Computed values

Formula, Symmetry, Functional, Result
tetragonal NdSmO2Cl2, P4mm, r2SCAN, mean atomic volume 18.2 Å³ per atom
monoclinic Ti5Ta2Mo5 intermetallic, C2/m, r2SCAN, C_abs/V of a small sphere in water (400–700 nm) 12 μm²/μm³; C_abs/V of a small sphere in water (700–1350 nm) 4.0 μm²/μm³
monoclinic Ag2GeF7, C2/c, r²SCAN+SOC, orbital moment per Ag atom for M ∥ [1 0 −0.78] 0.030 μ_B; Ag orbital moment for magnetization along the b axis 0.094 μ_B
orthorhombic Pd5Ga6 intermetallic, Immm, r2SCAN, "color coordinate L* 81; CIELAB a* (+ red, − green) 0.00; b* value 6; CIELAB chroma C* 6"
tetragonal potassium manganese bromide (K3MnBr5), I4/mcm, HSE06, theoretical smallest direct gap 4.86 eV
trigonal lead thorium iodide (PbThI6), P-31c, r²SCAN+rVV10, theoretical bandgap 2.64 eV
BaMg6In2, P4/mmm, r2SCAN, ρλ along the worst axis 18.0 ×10⁻¹⁶ Ω m²
tetragonal Cu2FeGeTe4, I-42m, r²SCAN+rVV10, number of 4p electrons per germanium atom in filled states 2.4; number of 5s electrons per tellurium atom in filled states 1.8; occupied Te 5s band centre relative to the VBM -11.81 eV; number of 5p electrons per tellurium atom in filled states 4.5; occupied Te 5p band centre relative to the VBM -3.37 eV
Ti6RhGa5, Immm, r2SCAN, rigidity modulus 65.1 GPa; Young's modulus (Y) 168 GPa; Poisson's ratio ν 0.29; mass density 6.65 g/cm3; bulk modulus 132 GPa; Ranganathan–Ostoja-Starzewski anisotropy index 0.96
orthorhombic Ag2Au3Zn3 intermetallic, Immm, r2SCAN, 44 component of the elastic stiffness tensor in Voigt notation 14.2 GPa; 55 component of the elastic stiffness tensor in Voigt notation 45.7 GPa; 66 component of the elastic stiffness tensor in Voigt notation 53.1 GPa
orthorhombic scandium palladium germanide (Sc2Pd2Ge3), Cmcm, r2SCAN, interband part of Im ε(ω) at a photon energy of 0.5 eV 38; interband part of Im ε(ω) at a photon energy of 0.75 eV 26; interband part of Im ε(ω) at a photon energy of 1 eV 24; interband part of Im ε(ω) at a photon energy of 1.25 eV 23; interband part of Im ε(ω) at a photon energy of 1.5 eV 25; interband part of Im ε(ω) at a photon energy of 2 eV 21
triclinic potassium barium tungsten oxide (K3Ba2WO6), P-1, r²SCAN+U, effective mass of electrons 0.68 m₀
hexagonal GdCuPb intermetallic, P6_3/mmc, r2SCAN, largest sphere-integrated spin magnetic moment 7.19 μ_B; energy difference E_non-AM − EAM between the most stable non-altermagnetic and altermagnetic orders -27 meV per magnetic atom
orthorhombic TiPt2 intermetallic, Cmcm, r2SCAN, N(EF) including spin-orbit coupling 0.85 per eV per atom; E_coh with spin-orbit coupling 5.89 eV per atom
monoclinic C8H10FN3O5, P2_1, r²SCAN+rVV10, bulk modulus B 18 GPa
orthorhombic barium strontium oxide (Ba2SrO3), Immm, r2SCAN, avg. Bader charge (Ba) 1.47 e; avg. Bader charge (Sr) 1.55 e; avg. Bader charge (O) -1.50 e